First-principles data

crystal, case, functional, remark, "arsenic partial atomic charge (IAO scheme, ground state) [e]"
SiO2 with an underlying Si3N4 layer, "added As atom (bonded to 1 N at 1.81 Å, 1 O at 1.90 Å and 1 Si at 2.51 Å; at the interface) at a Si dangling bond (backed by two N and one O) with As in place of the Si (charge -2; at the interface) in a stack", HSE06, one small model of the interface, 0.47